Computed values

| Compound | Space group | Case | Method | Remark | Result |
|---|---|---|---|---|---|
| ZrO2:Ti (Pca2₁, Ti on 6.25% of cation sites) | - | (001) film, +2% biaxial strain, Zr30Ti2O64 SQS cell, single domain, axis 1 = long axis, axis 3 ∥ P (fluorite reference) | r2SCAN+rVV10 | not checked against measurements | piezoelectric constant d33,f of a clamped film (along its normal) -6.68 pm/V |
| Cu(111) (clean surface) | - | tricarbonyl(trimethylenemethane)ruthenium adsorbed on a full inhibitor layer of 1,3-dimethylimidazol-2-ylidene (bound by IMe → C5H7N2* + ½ H2; 3.4 per nm²), less one molecule per cell,, in-plane cell area 1.48 nm² | transition-state theory on r2SCAN+rVV10 | not checked against measurements; with estimated vibrations | Arrhenius activation energy of molecular desorption (250 °C) 0.47 eV; log10 of the prefactor of molecular desorption in s⁻¹ (250 °C) 17.6; log10 of the rate constant of molecular desorption in s⁻¹ (150 °C) 11.9; log10 of the rate constant of molecular desorption in s⁻¹ (250 °C) 13.0 |
| amorphous Si3N4 with 4.3 F and 4.3 NH per nm² | - | etch step (*N)3SiF + HF(g) + NH3(g) → (*N)2SiF2 + *NH + NH3(g) (HF breaking the Si-N back bond, with NH3 as the proton's relay), at the Si that starts bonded to F at 1.58, N at 1.73, N at 1.77 and N at 1.80 Å, whose 1.80 Å bond breaks, 1.16 nm² cell | r2SCAN+rVV10 | its edge-sharing tetrahedra may be unusually reactive; one patch of a glass that a learned potential made; one site of one small amorphous model; the surface is metastable, as it has a lower form | highest occupied level of the slab (after the step, with any gaseous product gone, relative to vacuum) -6.28 eV; lowest unoccupied level of the slab (after the step, with any gaseous product gone, relative to vacuum) -2.10 eV; change in the cell's outward dipole (after the step, with any gaseous product gone, from the surface before the step) -0.02 e Å |
| pair of neutral Ba and Ta atoms in vacuum | - | for the lowest-energy unrestricted determinant found | scalar-relativistic PBE0 | unlike r2SCAN's | net number of unpaired spins (2 Å apart) 1 |
| amorphous In-Ga-Zn-O (In:Ga:Zn = 3:1:2) | - | O atom (bonded to 1 In, 1 Ga and 1 Zn; 3.22 Å from the defect) at interstitial H (charge -1; as a hydroxyl; nearest metals Ga at 2.3 Å, In at 2.7 Å, In at 2.7 Å, Zn at 3.1 Å and In at 3.2 Å) | LAK on r2SCAN geometries | such values missed their lab check; a learned potential made the glass; metals trap two of the electrons, and in HSE06 such forms are almost never as stable as charge +1; includes a lasting rearrangement of the glass | quadrupole coupling C_Q of ¹⁷O 3.11 MHz |
| gaseous Mg(NH2)(NEtMe) | - | name: amido(ethylmethylamido)magnesium | binary-encounter-Bethe (BEB) theory on Hartree-Fock orbitals with an ωB97M-V threshold | not checked against measurements | total electron-impact ionization cross section at 50 eV 15.4 Å²; total electron-impact ionization cross section at 70 eV 16.1 Å²; total electron-impact ionization cross section at 100 eV 15.6 Å²; total electron-impact ionization cross section at 200 eV 12.2 Å²; total electron-impact ionization cross section at 500 eV 7.12 Å²; total electron-impact ionization cross section at 1000 eV 4.29 Å² |
| NO on Al/Rh-terminated RhAl(110) | - | - | detailed balance with unit sticking on RPBE//rev-vdW-DF2 | the same calculation in rev-vdW-DF2 missed its lab check on binding energies | log10 of the desorption rate constant in s⁻¹ (200 °C) 4.7; log10 of the desorption rate constant in s⁻¹ (300 °C) 6.7; log10 of the desorption rate constant in s⁻¹ (400 °C) 8.0 |
| amorphous In-Ga-Zn-O (In:Ga:Zn = 2:2:1) | - | O atom (bonded to 1 In and 2 Ga at 1.85 to 2.18 Å), sample 3, generated by quenching, no defect introduced | r2SCAN meta-GGA | such values missed their lab check; a learned potential made the glass | quadrupole coupling C_Q of ¹⁷O 4.28 MHz; field-gradient asymmetry η 0.69 |
| Ca2Pt2Cd | Immm | r2SCAN structure, axes a < b < c | PBEsol + Boltzmann transport with a constant mean free path | not checked against measurements | transverse orbital magnetoresistance Δρ/ρ (averaged over three axes, with field times mean free path at 100 T nm) 0.84 %; transverse orbital magnetoresistance Δρ/ρ (averaged over three axes, with field times mean free path at 1000 T nm) 26 %; longitudinal orbital magnetoresistance Δρ/ρ (averaged over three axes, with field times mean free path at 100 T nm) 0.35 %; longitudinal orbital magnetoresistance Δρ/ρ (averaged over three axes, with field times mean free path at 1000 T nm) 8.5 % |
| [TaO(OH)3(H2O)2](aq) + C2H2O4 ⇌ [Ta(C2O4)(OH)3(H2O)](aq) + 2 H2O | - | ligand, in any protonation state: oxalate | r2SCAN-D4/SMD//B3LYP-D4 with no outer waters | not checked against measurements, and ωB97M-V/SMD's mean absolute error on binding constants is 8.1 log units | log10 of the equilibrium constant at 25 °C 13.2 |
| Mn(OH)(CO)3⁺ → Mn(OH)(CO)2⁺ + CO (gas phase) | - | - | ωB97M-V//ωB97X-D3(BJ) | not checked against measurements; far from the other functionals | dissociation energy at 0 K 0.64 eV |
| amorphous In-Ga-Zn-O (In:Ga:Zn = 3:1:1) | - | O atom (bonded to 2 In and 1 Ga; 3.20 Å from the defect) at interstitial H (charge -1; as a hydroxyl; nearest metals In at 2.7 Å, In at 2.8 Å, In at 2.9 Å, Ga at 2.9 Å and Zn at 3.1 Å) | HSE06 on r2SCAN geometries | such values missed their lab check; a learned potential made the glass; it may ionize in a larger cell; metals trap two of the electrons, and in HSE06 such forms are almost never as stable as charge +1; includes a lasting rearrangement of the glass | quadrupole coupling C_Q of ¹⁷O 3.91 MHz |
| amorphous GaZnO_x (Ga/Zn = 1/2) | - | Zn atom (with a share of the trapped electrons; neighbours O at 2.05, 2.14 and 2.14 Å; nearest metal Ga at 2.46 Å; 2.31 Å from the defect) at interstitial H (charge -1; as a hydroxyl; nearest metals Ga at 2.3 Å, Zn at 2.3 Å, Zn at 2.4 Å, Zn at 2.6 Å and Zn at 2.7 Å) | r2SCAN ΔSCF | not checked against measurements; a learned potential made the glass; metals trap two of the electrons, and in HSE06 such forms are almost never as stable as charge +1; includes a lasting rearrangement of the glass; without the cell's charged background, about 0.2 eV higher per unit of positive charge | core-level Zn 2p binding-energy shift (relative to its element's mean in the defect-free film) -0.16 eV |
| gas-phase dissociation CH2(SiMe3)2 → (CH3)3SiCHSi(CH3)3 + H | - | parent molecule: bis(trimethylsilyl)methane | B2GP-PLYP-D3(BJ)//ωB97X-D3(BJ) | not checked against measurements | bond dissociation energy at 0 K 4.10 eV |
| a-HfO2 (6.7 OH/nm²) | - | O atom (bonded to H and C, and to Hf of the surface; donating an H bond to O) of intact adsorbed BuOH, adsorbed at a surface density of 0.84 × 10¹⁴ per cm² | r2SCAN ΔSCF on r2SCAN+rVV10 geometries | not checked against measurements; one small patch, and a learned potential made the glass | core-level O 1s binding-energy shift (relative to O bonded to H and C in gaseous BuOH) -1.14 eV; initial-state part of the O 1s shift (relative to O bonded to H and C in gaseous BuOH) 0.67 eV; final-state (screening) part of the O 1s shift (relative to O bonded to H and C in gaseous BuOH) -1.81 eV |
| α-quartz silicon(IV) oxide | - | F_i–F_i center, charge -1, spin 1/2, about C1 symmetry, nucleus: O with 2 Si at 1.61 to 1.62 Å, 2.61 Å from the atom with the most spin | HSE06 hybrid DFT | this charge is never the stable one; HSE06, which gave the structure, may spread the hole too far | net p spin on the atom (in its PAW sphere) 0.021 electrons |
| Al-doped rutile TiO2 with 2 Al replacing Ti and 1 O vacancy per 16 formula units | - | pseudomorphic (001) film on RuO2, lowest-energy arrangement identified, monoclinic Cm, parent rutile axes, a ≤ b | DFT (PBEsol) | the same calculation in r2SCAN+rVV10 missed its lab check; the rutile cell can't hold a distortion that may lower it; functionals disagree on whether it's polar; the cell is polar, so this may be a frozen ferroelectric's response; r2SCAN+rVV10 missed a lab check of how strain shifts anatase's soft mode; undoped rutile TiO2 comes out much too soft | soft-mode frequency along a 82 cm-1; soft-mode frequency along b 82 cm-1; soft-mode frequency along c 20 cm-1; soft-mode share of the ionic permittivity along a 0.32; soft-mode share of the ionic permittivity along b 0.32; soft-mode share of the ionic permittivity along c 0.93 |
| amorphous phase of Al2O3 | - | reaction Al-O + NH3 → Al-NH2 + H-O of one molecule with one Al-O bond, at one 1.91 Å bond picked as typical, with the attacked Al bonded to 5 O, and the leaving O to 4 Al at angles of 91°, 92° and 156° to the bond, in the product | r2SCAN+rVV10 | a learned potential made the glass; other bonds change too; the attacked bond doesn't fully break | distance from the attacked Al to the leaving O 2.35 Å; distance from the attacked Al to the molecule's N 1.95 Å; distance from the molecule's N to the transferred H 1.96 Å; distance from the leaving O to the transferred H 0.98 Å |
| Ni(EtCp) adsorbed on Al/Ni-terminated NiAl(110) | - | - | optB88-vdW//rev-vdW-DF2 | the same calculation in rev-vdW-DF2 missed its lab check | formation energy (against Ni(s), CH4(g) and H2(g)) 5.87 eV |
| CaSi (calcium monosilicide) | #63 | V_Si center | r2SCAN meta-GGA | - | relaxation volume (96-site supercell) 3.5 Å³ |
| splitting of surface-bound N2H4 into 2 surface-bound NH2 fragments on molybdenum(110) with a pre-existing chlorine coverage of 8.9 atoms per nm² | - | slab cell with a surface area of 1.12 nm² | optB88-vdW//rev-vdW-DF2 | the same calculation in rev-vdW-DF2 missed its lab check on clean surfaces' barriers; the layer rearranges into a higher form than its reference, and a lower one may exist; any barrier to entering the layer is left out | energy of the transition state relative to the gas-phase reactant 0.23 eV |
| electron-impact cracking of MoOClI gas to MoClI⁺ + O + 2e⁻ | - | - | r2SCAN-D4//ωB97X-D3(BJ) | not checked against measurements | thermochemical threshold energy at 0 K 14.97 eV |
| gas-phase reaction CF3CHCHC(CF3)O → CF2CCHC(CF3)O + HF | - | - | transition-state theory on r2SCAN-D4//PBE0-D3(BJ) with Lindemann falloff | the same calculation in ωB97M-V missed its lab check on main-group rates | log10 of the rate constant in s⁻¹ (300 °C, in 100 Pa of N2) -13.1 |
| gaseous MoCl2(OH)⁻ | - | quintet, anion of: dichloro(hydroxo)molybdenum | r2SCAN-D4//ωB97X-D3(BJ) | - | electronic energy of the triplet relative to the quintet 0.57 eV |